Simulation summary

Q: What does PBEsol+DMFT at 600 K, paramagnetic give for rock-salt MnN (Fm-3m, No. 225) (double counting: following, kelvin: 600)?
A: The DMFT-calculated electronic gap of the paramagnet is 0.0 eV, the largest long-time local moment (z component, paramagnetic DMFT) is 3.7 μB and the largest DMFT instantaneous local moment m_inst along the spin quantisation axis is 3.89 μB.